DFT results

formula & symmetry & theory & spectral reflectance R(λ) at 450 nm [%] & spectral reflectance R(λ) at 550 nm [%] & spectral reflectance R(λ) at 633 nm [%] & spectral reflectance R(λ) at 650 nm [%] \\
\hline
Sc3Pd4Ag & R-3m, No. 166 & DFT-r2SCAN & 31 & 36 & 43 & 47 \\
Hf6RuZn5 & Cmmm, No. 65 & DFT-r2SCAN & 55 & 56 & 56 & 56 \\
SrZnC & C2/m & DFT-r2SCAN & 46 & 56 & 56 & 56 \\
SrBiPtO6 & P312 & DFT-r2SCAN & 18 & 17 & 13 & 13 \\
Mg6Rh2Pd & P-3m1, No. 164 & DFT-r2SCAN & 50 & 49 & 60 & 62 \\
YbAg2Se2 & P-3m1, No. 164 & DFT-r2SCAN & 26 & 26 & 22 & 21 \\
Y3PtIn3Ge2 & P-62m, No. 189 & DFT-r2SCAN & 55 & 52 & 50 & 50 \\
Sc4Au3Sn & R-3m & DFT-r2SCAN & 43 & 38 & 37 & 38 \\
CaIrAl6 & P4/mmm, No. 123 & DFT-r2SCAN & 51 & 50 & 44 & 47 \\
Sc2Ru3Ir & P63/mmc, No. 194 & DFT-r2SCAN & 61 & 65 & 67 & 67 \\
CaYRu4 & F-43m & DFT-r2SCAN & 66 & 73 & 75 & 75 \\
Li4AgGe & Cmcm, No. 63 & DFT-r2SCAN & 45 & 51 & 56 & 57 \\